With HSE06, we obtain for the Ta interstitial (Taᵢ) in Al₇BN₈ in Cm (ordered alloy) (remark: the guest may have taken a host atom's site) a nearest-neighbor Ta-N distance (charge state +3) of 1.96 angstrom and a nearest-neighbor Ta-N distance (charge state +2) of 2.05 angstrom. Calculations on substitutional Ta on the C site (TaC) in silicon carbodiimide nitride in Aea2 with HSE06 yield a nearest-neighbor Ta-N distance (charge state +2) of 1.78 angstrom, a Δr(Ta) from the lattice site, q = +2 of 2.04 angstrom, a nearest-neighbor Ta-N distance (charge state +1) of 1.79 angstrom, a Δr(Ta) from the lattice site, q = +1 of 1.21 angstrom, a nearest-neighbor Ta-N distance (charge state -1) of 1.84 angstrom and a Δr(Ta) from the lattice site, q = -1 of 1.21 angstrom.